Simulation summary

| formula | space group | theory | result |
|---|---|---|---|
| orthorhombic Au$_{4}$LaGe$_{2}$ | Cmmm, #65 | r2SCAN | magnitude of the Ge quadrupole coupling constant 29.1 MHz; Ge NQR frequency ν$_{NQR}$ (highest line) 4.85 MHz |
| trigonal Zn$_{2}$LiK$_{3}$F$_{8}$ | P-3m1, #164 | r²SCAN + spin-orbit coupling | r2SCAN band gap with spin-orbit coupling 5.56 eV |